Simulation summary

crystal & space group & case & functional & remark & result \\
\hline
the reaction NH3* + F* → NH2* + HF* on Mo(110) precovered with 10.7 F per nm² & - & 1.12 nm² cell & RPBE//rev-vdW-DF2 & not checked against measurements; the layer rearranges into a higher form than its reference, and a lower one may exist; an adsorbed state may be short-lived; the layer has a lower arrangement that the search missed & reaction energy at infinite separation of the adsorbed species 0.82 eV \\
CH$_3$CH$_2$CH$_2$CH$_2$ on Co/Si-terminated CoSi$_2$(110) & - & - & rev-vdW-DF2 & - & net Bader charge of the adsorbate -0.57 e; ΔΦ upon adsorption (1 adsorbate per 1.21 nm²) -0.49 eV; highest harmonic wavenumber of the adsorbate 3011 cm^-1 \\
H2 adsorbed on Rh(111) precovered with 4.0 Cl per nm² & - & 1.01 nm² cell & optB88-vdW//rev-vdW-DF2 & the same calculation in rev-vdW-DF2 missed its lab check on clean surfaces & adsorption energy (negative values indicate binding) -0.25 eV \\
solute H atom at the coincidence boundary between the (0001) faces of Ru and Ti & - & one solute atom per 1.01 nm², matched at 16:13 surface cells, rotated by 13.9°, Ti strained by 2.2% and 2.2% & DFT-r2SCAN & this method missed its lab check; an idealized interface, with no sites tried inside the Ti; the conductor would break within itself first & free-surface minus interface segregation energy per solute atom (Rice-Wang, negative = embrittling), with the solute on the Ru fracture surface 0.12 eV; segregation-induced change in ideal work of fracture per unit area, solute ending up on the Ru fracture surface 0.02 J m⁻² \\
F_O defect in amorphous In$_2$O$_3$ & - & at an O site originally bonded to In at 2.12 Å, In at 2.13 Å, In at 2.26 Å, In at 2.36 Å, Fermi level at the conduction band minimum, against ½F2 and ½O2 & DFT-HSE06 & a learned potential made the glass; not checked against measurements; one site in one model & E$_{form}$, charge state +1 -1.37 eV; E$_{form}$, charge state -1 2.32 eV \\
amorphous In-Ga-Zn oxide (In:Ga:Zn = 5:1:3) & - & O atom (bonded to 3 In and 1 Zn; 3.80 Å from the defect) at an O vacancy holding two H (charge +2; as one H on metal and a hydroxyl; the missing O was bonded to 2 In and 1 Zn; nearest metals In at 2.0 Å, In at 2.1 Å, Zn at 2.3 Å, In at 3.2 Å and Zn at 3.3 Å) & HSE06 on r2SCAN geometries & such values missed their lab check; a learned potential made the glass & ¹⁷O C_Q -2.42 MHz \\
bare W(100) & - & one impact of a neutral 15 eV He atom, incident along the normal, on a line that passes 1.46 Å from W at the top and 1.59 Å from W at the top, slab at 0 K, at the moment of the greatest force on the projectile & PBEsol on r2SCAN geometries & not checked against measurements; one trajectory, not a mean & potential energy relative to the slab at rest and the projectile at infinity 12.74 eV \\
vacancy of Mo beside O on S's site in free-standing monolayer 2H-MoS2 & - & - & r2SCAN+rVV10 & not checked against measurements & formation energy when neutral (from O2 gas, bcc Mo and α-S) 5.80 eV \\
aminated monoclinic HfO$_2$(001) (3.8 bridging NH$_2$/nm², 3.8 bridging OH/nm²) after adsorption of 5.7 HF/nm² & - & 1.05 nm² cell & r2SCAN+rVV10 & a rebuilt layer, which a real surface needn't reach; from a provisional projection; the starting surface has a lower form & average ICOHP of the F-Hf bonds for added F coordinated to 2 Hf -3.92 eV; average F–Hf ICOBI of added F atoms coordinated to 2 Hf 0.38 \\
amorphous InGaZnO$_4$ quenched at 3 K/ps & - & O atom (bonded to 2 Ga and 2 Zn; 3.98 Å from the defect) at interstitial H (charge -1; as a hydroxyl; nearest metals Ga at 2.3 Å, Ga at 2.5 Å, In at 2.7 Å, In at 2.9 Å and Ga at 2.9 Å) & DFT-r2SCAN & not checked against measurements; a learned potential made the glass; it may ionize in a larger cell; metals trap two of the electrons, and in HSE06 such forms are almost never as stable as charge +1; includes a lasting rearrangement of the glass; without the cell's charged background, about 0.2 eV higher per unit of positive charge; with the core hole its sign may differ & initial-state ΔBE(O 1s) vs. the O mean in the defect-free film 0.67 eV; initial-state chemical shift of the O 1s XPS binding energy from the same atom's defect-free value 0.07 eV \\
OH⁺ + RhCl2 + 2e⁻ fragmentation channel of gas-phase RhCl2(OH) under electron impact & - & - & CCSD(T)//ωB97X-D3(BJ) & not checked against measurements; a large triples correction; a ground state's spin is unsure & thermodynamic threshold energy at 0 K 15.23 eV \\
reaction Ru(dmpd)* → Ru(CH3C(CH)CHC(CH2)CH3)* + H* on Ru(0001) & - & dmpd: 2,4-dimethylpentadienyl & rev-vdW-DF2 & - & breaking C-H bond distance at the TS 1.57 Å; transition-state imaginary-mode wavenumber with immobile slab atoms, sign dropped 814 cm^-1; net atomic Bader charges summed over the adsorbate in the transition state -0.53 e; zero-point energy contribution to the forward activation barrier -0.17 eV \\
hydroxylated α-cristobalite SiO$_2$(101) (single silanols, 4.9 OH/nm²) & - & C atom (in C8H21HfO4; bonded to 2 H, O and C; C-O 1.45 Å, C-C 1.51 Å) of reacted Hf(OEt)4 (turned into C8H21HfO4 (with H from the slab, on O)), coverage 0.61 per nm² & r2SCAN ΔSCF on r2SCAN+rVV10 geometries & its lab check passed, but had no case like this; other products may be lower & C 1s binding energy (referenced to the vacuum level of the adsorbate-free surface, calibrated to one measured line) 292.14 eV \\
V_O with added H near the a-HfO$_2$/a-In$_3$GaZn$_2$O$_8$ interface & - & 6.4 Å into the amorphous In3GaZn2O8 from interface 1 & DFT-HSE06 & one site in one model; a lower structure may be missing; the passivant doesn't stay bonded at the defect; a nearby site is lower; a lower state of another sort isn't counted; not checked against measurements & energy released on binding a free H atom, with the Fermi level at the valence-band maximum of amorphous In$_3$GaZn$_2$O$_8$ 4.79 eV; binding energy of H relative to a free H atom (positive if bound), Fermi level at midgap of amorphous In$_3$GaZn$_2$O$_8$ 3.66 eV; energy released on binding a free H atom, with the Fermi level at the conduction-band minimum of amorphous In$_3$GaZn$_2$O$_8$ 2.53 eV \\
amorphous In-Ga-Zn oxide (In:Ga:Zn = 3:1:1) & - & Zn atom (neighbours O at 1.96, 2.03, 2.03 and 2.04 Å; nearest metal Zn at 3.12 Å), defect-free, quenched sample 4 & HSE06 ΔSCF on r2SCAN geometries & not checked against measurements; a learned potential made the glass & Zn 2p XPS binding energy shift vs. the mean over Zn atoms in the defect-free film 0.11 eV \\
bare TiN(100) versus amorphous SiO2 with 4.1 OH per nm² & - & initial uptake of WF6 after the inhibitor butanethiol (100 Pa; a layer with a one-molecule gap in each cell wherever it stays), precursor at 10 Pa & transition-state theory on r2SCAN+rVV10 (no better than guessing on published processes) & this method missed its lab check on sticking probabilities; first steps on ideal surfaces, not a film's selectivity; one patch of a glass that a learned potential made; the slab has a lower form; this approach missed its lab check on selectivity; uptake on TiN(100) is rough & log10 of the uptake rate on TiN(100) over that on SiO$_2$ at 250 °C 4.2 \\
ZnS & F-43m & Frank partial of vacancy type, Burgers vector 1/3⟨111⟩, line along ⟨110⟩, fault plane (111), lowest core structure found, dipole array with cores 19 Å apart & DFT-r2SCAN & not checked against measurements & dislocation core energy per unit length (core radius r$_c$ = b), average of the S and Zn cores 0.894 eV/Å; total energy per unit length of dislocation line, E$_{core}$ + E$_{el}$ + E$_{SF}$, S/Zn core average 1.043 eV/Å; prelogarithmic factor Kb²/4π 0.260 eV/Å; mean dislocation formation volume per unit length for the S and Zn cores 0.8 Å³/Å \\
amorphous In-Ga-Zn-O (In:Ga:Zn = 3:1:2) & - & In atom (bonded to 5 O; 3.40 Å from the defect) at an O vacancy holding one H (charge +1; as H on metal; the missing O was bonded to 2 In, 1 Ga and 1 Zn; nearest metals Zn at 1.8 Å, In at 2.0 Å, In at 2.1 Å, Ga at 2.8 Å and Ga at 3.5 Å) & DFT-r2SCAN & such values missed their lab check, which had only other elements; a learned potential made the glass & quadrupole coupling constant C_Q of ¹¹⁵In -268 MHz; EFG tensor asymmetry 0.57 \\
gas-phase reaction Ru(C2Me2)(CO)4 → Ru(CO)4 + butyne & - & C2Me2: 2-butyne, butyne: 2-butyne & a collision-limit estimate on ωB97M(2)//PBE0-D3(BJ) & not checked against measurements & log10 k$_∞$ (s⁻¹), upper bound, 200 °C 5.9; log10 k$_∞$ (s⁻¹), upper bound, 300 °C 8.2; log10 k$_∞$ (s⁻¹), upper bound, 400 °C 9.8 \\
β-silicon nitride & P6$_3$/m, #176 & $\mathrm{Ta_{Si}}$ center, net spin 1 μB at charge 0 and 0 μB at charge -1 & DFT-HSE06 & the spin is unsure & configuration-coordinate difference ΔQ between the q = 0 and q = -1 equilibrium geometries 2.38 amu^½ Å; maximum atomic displacement between charge states 0 and -1 0.17 Å \\
Zn substituting for one Si atom at a depth of 3.0 Å in Co/Si-terminated CoSi(100) & - & - & rev-vdW-DF2 & - & Zn height above the topmost atoms of the clean surface -2.96 Å; shift of Zn from its lattice site 0.02 Å; r(Zn–nearest Co) 2.40 Å; r(Zn–nearest Si) 2.68 Å; AIM atomic charge q_Zn 0.24 e; max. host atom displacement 0.14 Å \\
gas-phase reaction SnCl4 + NH3 → SnCl3(NH2) + HCl & - & - & transition-state theory on r2SCAN-D4//PBE0-D3(BJ) & not checked against measurements; the saddle lies below the separated products; the barrier from the reactants' complex may be much higher & base-10 logarithm of the per-molecule reaction rate in s⁻¹ at 200 °C and p(co-reactant) = 100 Pa -2.3; base-10 logarithm of the per-molecule reaction rate in s⁻¹ at 300 °C and p(co-reactant) = 100 Pa -1.4; base-10 logarithm of the per-molecule reaction rate in s⁻¹ at 400 °C and p(co-reactant) = 100 Pa -0.7 \\
Si(100)-(2×1), with one H on each dimer atom & - & band of the bend of CH bonded to two C and Hf (mixed with the rock of CH3 bonded to N; the 2nd highest in wavenumber of 6 such; one mode per cell) at the reacting site after the step Si-H* + HfCp(NMe2)3 → Si-Hf(C5H5)(NMe2)2* + HNMe2, 1.2 nm² cell & DFT-PBEsol & not checked against measurements; the product may have lower forms; rough, from few k-points & total in-plane IR intensity per cell (both components added) 0.0 km/mol \\
nitrided SiO2 on Si(001) & - & Si dangling bond (backed by three Si, a centre of the Pb family) near the interface, 1.0 Å into the Si from interface 1 & TASK & one site in one model; the same calculation in HSE06 failed its lab check & E(0/-1) − E$_V$, with E$_V$ of Si 0.96 eV \\
amorphous In-Ga oxide (In:Ga = 1:1) & - & Ga atom (bonded to 4 O and 1 H; to 4 O without the defect; 2.05 Å from the defect) at interstitial H (charge -1; as H on metal; nearest metals In at 1.8 Å, Ga at 2.1 Å, In at 2.3 Å, Ga at 3.3 Å and In at 3.4 Å) & HSE06 on r2SCAN geometries & such values missed their lab check; a learned potential made the glass; usually not the lowest form at this charge & ⁷¹Ga quadrupolar coupling constant C_Q -22.3 MHz \\
Ag$_2$BiO$_3$ & Pnna, #52 & r2SCAN structure, axes a < b < c & LAK + Boltzmann transport with a constant mean free path & not checked against measurements; its Fermi surface is small, so slight doping could change this greatly & orbital magnetoresistance with the field perpendicular to the current (three-axis average, field × mean free path = 100 T nm) 6.9 %; orbital magnetoresistance with the field perpendicular to the current (three-axis average, field × mean free path = 1000 T nm) 170 %; longitudinal orbital MR (three-axis average, field × mean free path = 100 T nm) 4.2 %; longitudinal orbital MR (three-axis average, field × mean free path = 1000 T nm) 44 % \\
regular O atom near the interface of amorphous SiO2 on β-Ga2O3(-201) & - & 0.4 Å into the amorphous SiO2 from interface 2, total charge +1, reaction: O-H → H on another O, sought towards the channel's middle & HISS + transition-state theory with a kT/h prefactor & one path at one site in one model; not checked against measurements & log10(k$_f$/s⁻¹) with zero-point energy correction at 125 °C 5.3; log10(k$_f$/s⁻¹) with zero-point energy correction at 400 °C 8.6; log10(k$_{reverse}$ [s⁻¹]) at 125 °C, incl. ZPE 10.9; log10(k$_{reverse}$ [s⁻¹]) at 400 °C, incl. ZPE 11.9 \\
Al–I bond cleavage AlI* → Al* + I* on the Al/Co-terminated (110) face of CoAl & - & - & harmonic transition-state theory on RPBE//rev-vdW-DF2 & an earlier saddle may be higher & log10(k$_1$/s⁻¹), forward step, T = 200 °C 3.8; log10(k$_1$/s⁻¹), forward step, T = 300 °C 5.3; log10(k$_1$/s⁻¹), forward step, T = 400 °C 6.4; log10 of the backward rate constant in site⁻¹ s⁻¹ at 300 °C and unit coverages 7.7; reactive sticking coefficient at 300 °C (log10) 0.0 \\
Ru/Cu(111) surface alloy with 0.25 ML Ru in the top layer & - & - & RPBE & the slab's magnetism may be an artefact; the added element's arrangement is assumed & E$_{vac}$ − E$_F$ 4.72 eV \\
hydrogen loss from adsorbed CH$_3$O (CH$_3$O* → HCHO* + H*) on the Si/Ti-terminated C54-TiSi$_2$(131) slab with bulk axes a < b < c & - & - & optB88-vdW//rev-vdW-DF2 & not checked against measurements & reaction energy at infinite separation of the adsorbed species 0.47 eV \\
Si dangling bond with two Si and one O back bonds near the interface of Si(001) with an Al$_2$O$_3$/SiO$_2$ stack & - & 0.5 Å into the Si from interface 4, the lower (001) face of Si against SiO2 & DFT-HSE06 & one site in one model; one charge is only metastable; this method failed its lab check & E(0/-1) − E$_V$, with E$_V$ of Si 1.29 eV; (0/-1) charge transition level below the CBM of Si -0.16 eV; thermodynamic transition level ε(0/-1) relative to the valence band maximum of amorphous Al$_2$O$_3$ 4.46 eV; (0/-1) charge transition level below the CBM of amorphous Al$_2$O$_3$ 0.98 eV; thermodynamic transition level ε(0/-1) relative to the valence band maximum of amorphous SiO$_2$ 4.94 eV; (0/-1) charge transition level below the CBM of amorphous SiO$_2$ 2.53 eV \\
amorphous In-Zn-O with In:Zn = 1:1 & - & Zn atom (bonded to 4 O; 2.07 Å from the defect) at an O vacancy (charge +2; the missing O was bonded to 3 In and 1 Zn; nearest metals Zn at 2.1 Å, In at 2.4 Å, In at 2.6 Å, In at 2.7 Å and Zn at 2.8 Å) & LAK on r2SCAN geometries & such values missed their lab check; a learned potential made the glass & ⁶⁷Zn C_Q 19.8 MHz \\